{"compound": "Tl2CdGeS4", "space_group": "I-42m, No. 121", "method": "r²SCAN+rVV10", "formation energy [eV/atom]": -0.6}
{"compound": "Au3Zn4", "space_group": "I-43d", "method": "DFT-PBE", "density [g/cm³]": 11.78, "energy above competing phases [meV/atom]": 63, "cohesive energy [eV/atom]": 2.08, "states at Fermi level [per eV per atom]": 0.32}
{"compound": "Sr4Mn3O9", "space_group": "Cm, No. 8", "method": "r²SCAN+U", "volume [Å³/atom]": 13}
{"compound": "BaPa2O6", "space_group": "P-3m1, No. 164", "method": "an optimally tuned hybrid (PBE-based)", "tuned share of exact exchange at short range [%]": 24.2, "spread of the Wannier function that it's tuned on [Å²]": 1.47}